Crystal, Symmetry, Theory, Computed E_gap [eV]
NbTeF2, C2/m, r2SCAN+rVV10, 0.78
ScGa₂N₃, Imm2, r2SCAN, 1.34